First-principles data

Task: estimate the diffusion Monte Carlo on cohesion (with LDA's fixed nodes, against r2SCAN) result for orthorhombic YB₃O₆ (space group Ibam, #72).
Answer: correction by diffusion Monte Carlo to the cohesive energy 0.06 eV per atom

Q: What does r²SCAN give for a trigonal MnCuNaSe₂(011̄1) slab (space group P3m1, #156)?
A: The surface energy is 0.34 J/m².